Simulation summary

[RPBE] the Nb adatom on Al/Nb-terminated D022 Al3Nb(112), ideal cut (remark: not checked against measurements; its lowest form is Nb on Al's site plus Al adatom; uses lower magnetic states in which it wasn't relaxed): effective formation energy (against the bulk, stoichiometric crystal at 300 °C) = 2.03 eV
[r2SCAN ΔSCF on r2SCAN+rVV10 geometries] amorphous SiO2 surface with Si-CH3 species at an areal density of 4.1 nm⁻², C atom (in C5H8O2; bonded to O and 3 C; C-O 1.42 Å, C-C 1.49 to 1.52 Å) of reacted acetylacetone (enol) (turned into C6H11O2 (with CH3 from the slab, on Si)), coverage 0.69 per nm² (remark: not checked against measurements; one small patch, and a learned potential made the glass; other products may be lower): core-level C 1s binding-energy shift (relative to C bonded to O and 2 C in gaseous Hacac, 1.31, 1.38 and 1.49 Å from its heavy neighbours) = -1.51 eV, initial-state part of the C 1s shift (relative to C bonded to O and 2 C in gaseous Hacac, 1.31, 1.38 and 1.49 Å from its heavy neighbours) = -0.80 eV, final-state (screening) part of the C 1s shift (relative to C bonded to O and 2 C in gaseous Hacac, 1.31, 1.38 and 1.49 Å from its heavy neighbours) = -0.71 eV
[optB88-vdW//rev-vdW-DF2] dissociation of adsorbed BF2 into adsorbed BF and F on W(110) (remark: the same calculation in rev-vdW-DF2 missed its lab check): activation barrier from the adsorbed reactant = 0.32 eV
[r2SCAN + one-dimensional multiphonon theory with HSE06 coupling] β-Ga2O3 (C2/m), Te on O's site, on the O site with 4 Ga neighbours at a mean 2.01 Å, net spin 0 μB at charge +6 and 1 μB at charge +5, in a metastable form at charge +5 (remark: it has rearranged away from the named sites; the same atoms are lower as another defect; one charge is never the lowest (negative U); an unsure charge correction; from an extrapolated curve; such values missed their lab check badly, and real capture can be far faster): direct multiphonon capture cross-section at 300 K (electron capture at charge +6) = 5.2e-14 cm²
[HSE06 on r2SCAN geometries] amorphous InZnO_x (In/Zn = 1/3), In atom (bonded to 6 O; 2.58 Å from the defect) at interstitial H (charge -1; as a hydroxyl; nearest metals Zn at 2.4 Å, In at 2.5 Å, Zn at 2.6 Å, In at 2.6 Å and Zn at 2.8 Å) (remark: such values missed their lab check, which had only other elements; a learned potential made the glass; metals trap two of the electrons, and in HSE06 such forms are almost never as stable as charge +1; includes a lasting rearrangement of the glass): quadrupole coupling C_Q of ¹¹⁵In = 212 MHz
[LAK on r2SCAN geometries] amorphous mixed oxide of indium, gallium and zinc in the atomic proportions 1:1:4, hydroxyl's H at interstitial H (charge +1) (remark: such values missed their lab check, which had only other elements; a learned potential made the glass; some sites include a lasting rearrangement of the glass): size of the quadrupole coupling C_Q of ²H (mean over the 3 sites where its O is bonded to 3 Zn) = 0.218 MHz
[HSE06+D3(BJ)//r2SCAN+rVV10] 2-atom Mo cluster on bare bixbyite In2O3(111), lowest form found, including any reaction with the surface (remark: the same calculation in r2SCAN+rVV10 missed its lab check; it reacts with the surface, and a lower structure may well be missing): binding energy per atom against isolated adatoms (positive if bound) = 0.74 eV, binding energy per atom against free atoms (positive if bound) = 4.52 eV
[RPBE on rescaled r2SCAN geometries] AlRh (Pm-3m, #221), O interstitial (O_i), most stable site, O next to 2 Al, O taken from H2O with release of H2 (remark: not checked against measurements): solution energy (without zero-point energy) = 2.89 eV, solution energy (with zero-point energy from r2SCAN) = 2.68 eV
[r2SCAN] Al2MgO4 (Fd-3m, #227), cleavage on the (311) plane, spinel structure, a cut that shares one atomic plane's atoms between the two sides, with O outermost on both sides (remark: not checked against measurements; may depend on the slab's thickness; this cut was chosen for its relaxed work, and a flat one may break fewer bonds): rigid work of separation (both faces together, unrelaxed) = 5.77 J/m², rigid work of separation per broken bond = 1.77 eV
[detailed balance with unit sticking on r2SCAN+rVV10//rev-vdW-DF2] SiH3Cl adsorbed on Mo(321) (remark: the same calculation in rev-vdW-DF2 missed its lab check on binding energies; some starts fell apart, so it may be short-lived): log10 of the desorption rate constant in s⁻¹ (200 °C) = -11.0, log10 of the desorption rate constant in s⁻¹ (300 °C) = -6.3, log10 of the desorption rate constant in s⁻¹ (400 °C) = -3.0
[HSE06 on r2SCAN geometries] amorphous In-Zn oxide (In:Zn = 1:2), O atom (bonded to 4 In; 3.68 Å from the defect) at interstitial H (charge -1; as a hydroxyl; nearest metals Zn at 2.3 Å, Zn at 2.4 Å, Zn at 2.5 Å, In at 2.8 Å and Zn at 3.0 Å) (remark: such values missed their lab check; a learned potential made the glass; metals trap two of the electrons, and in HSE06 such forms are almost never as stable as charge +1): quadrupole coupling C_Q of ¹⁷O = 4.87 MHz
[r2SCAN+rVV10//rev-vdW-DF2] dissociation of adsorbed CH3CHNCH3 into adsorbed CH3CNCH3 and H on Cu(111) (remark: the same calculation in rev-vdW-DF2 missed its lab check): activation barrier from the adsorbed reactant = 0.91 eV, energy of the transition state relative to the gas-phase reactant = -0.05 eV
[harmonic transition-state theory on rev-vdW-DF2] elementary step TaHI4(ads) + H(ads) → TaI4(ads) + H2(ads) on the Al-terminated (110) surface of Al3Ta (remark: this method missed its lab check on barriers): log10 of the forward rate constant in s⁻¹ (200 °C, per site at unit coverages) = 1.5, log10 of the forward rate constant in s⁻¹ (300 °C, per site at unit coverages) = 3.6, log10 of the forward rate constant in s⁻¹ (400 °C, per site at unit coverages) = 5.0, log10 of the backward rate constant in s⁻¹ (300 °C, per site at unit coverages) = 0.4
[HSE06 on r2SCAN geometries] SiC (P63mc, #186), In on Si's site at the C core of the basal 90° Shockley partial, 4H polytype, Burgers vector 1/3⟨1-100⟩, line along ⟨11-20⟩, glide plane (0001), core structure: glide set, with the double-period reconstruction, one defect per 12.3 Å of line (remark: not checked against measurements): most stable charge state (at the core, Fermi level at mid-gap) = -1 e, most stable charge state (in the bulk, Fermi level at mid-gap) = -1 e, transition level above the bulk valence band (0/-1, at the core) = 0.70 eV, transition level above the bulk valence band (0/-1, in the bulk) = 0.37 eV
[B3LYP-D4/C-PCM] the aqueous cleavage of the Si-O bond of Si(OH)2-O in the ring Si(OH)2O(Si(OH)2O)3 (a cluster model of SiO2) by water, 3 further explicit waters, in pure water, associative path (remark: this method missed its lab check): Gibbs energy rise at 25 °C (between the two points that set ωB97M-V's barrier) = 104.5 kJ/mol
[PBE0-D3(BJ)//ωB97X-D3(BJ)] the gas-phase ion-pair formation e⁻ + Hacnac → CH3NHC(CH3)CHCO⁺ + CH3⁻ + e⁻, parent molecule: 4-methylamino-3-penten-2-one (remark: not checked against measurements): thermochemical threshold energy at 0 K = 9.20 eV
[ωB97M-V/SMD//B3LYP-D4 with no outer waters and a literature proton hydration energy] the aqueous equilibrium [CeF2(H2O)6]⁺ ⇌ [CeF2(OH)(H2O)2] + 3 H2O + H⁺ (remark: this method missed its lab check; the method's mean absolute error on like measurements is 4.1 log units): pKa at 25 °C = 10.4, standard Gibbs energy of reaction at 25 °C = 59.1 kJ/mol
[r2SCAN+rVV10 on rescaled rev-vdW-DF2 geometries] substitutional I on the Ti site 4.5 Å below the Si-terminated C49-TiSi2(021) surface, axes a < c < b, I relaxes off the site (remark: the same calculation in rev-vdW-DF2 missed its lab check on pure metals; the real surface would probably be partly covered by its own adatoms; a host atom moved far off its site; metastable, as a structure with a displaced host atom lies over 1 eV lower): substitution energy (I taken from gaseous HI minus ½ H2, Ti returned to solid Ti) = 6.93 eV
[r2SCAN + SOC + Boltzmann transport with a constant mean free path] Cu4Hf3Si4 (Immm, #71), r2SCAN structure, axes a < b < c (remark: the same calculation in r2SCAN missed its lab check): ordinary weak-field Hall coefficient at 295 K (negative if electron-like) (field along a) = -1.29 ×10⁻¹⁰ m³/C, ordinary weak-field Hall coefficient at 295 K (negative if electron-like) (field along b) = 3.00 ×10⁻¹⁰ m³/C, ordinary weak-field Hall coefficient at 295 K (negative if electron-like) (field along c) = 6.05 ×10⁻¹⁰ m³/C, ordinary weak-field Hall coefficient at 295 K (negative if electron-like) (averaged over directions) = 2.59 ×10⁻¹⁰ m³/C
[r2SCAN ΔSCF on r2SCAN+rVV10 geometries] Ru(0001), with a quarter layer of O in hcp hollows (2×2), surface O atom (bonded to 2 Ru, and to Si of the adsorbate; 0.6 Å above the adsorbate-free surface's top heavy atom) beside intact adsorbed SiCl2, coverage 0.99 per nm² (remark: its lab check passed, but had no case like this; a bond of the surface opens): core-level O 1s binding energy (from the Fermi level, calibrated to one measured line) = 529.92 eV
[r2SCAN+rVV10//rev-vdW-DF2] dissociation of adsorbed CH2CHCCH into adsorbed CHCHCCH and H on Ir(211) (remark: not checked against measurements): reaction energy (each species adsorbed separately) = -0.32 eV
[r2SCAN+rVV10] one Ag atom on free-standing monolayer h-BN with a single B vacancy, at 4% biaxial tension, at the transition state for passing through: distance from the sheet's mid-plane = 0.00 Å, Bader charge of Ag = 0.81 e, Hirshfeld moment of Ag = 0.59 μB, net spin moment = 2 μB, shortest Ag-N distance = 1.93 Å, deformation energy of the sheet = 0.56 eV
[HSE06 on r2SCAN geometries] amorphous phase of InGaZnO4 (3 K/ps quench), O atom (bonded to 2 Ga and 1 Zn; 3.02 Å from the defect) at an O vacancy holding one H (charge -1; as H on metal; the missing O was bonded to 1 Ga and 3 Zn; nearest metals Zn at 2.0 Å, Ga at 2.0 Å, In at 2.1 Å, Zn at 2.8 Å and Ga at 2.9 Å) (remark: such values missed their lab check; a learned potential made the glass; metals trap two of the electrons, and in HSE06 such forms are almost never as stable as charge +1): quadrupole coupling C_Q of ¹⁷O = 4.90 MHz
[r2SCAN+rVV10] polar orthorhombic (Pca21) Hf0.5Zr0.5O2 with Y on 6.25% of the cation sites and compensating vacancies on 1.56% of the O sites, (111) film at -3% biaxial strain, one quasi-random Hf15Zr15Y2O63 cell: volume per cation site = 32.80 Å³, mean polar displacement of the anions from their fluorite sites = 0.275 Å, mean in-plane stress (positive if tensile) = -12.5 GPa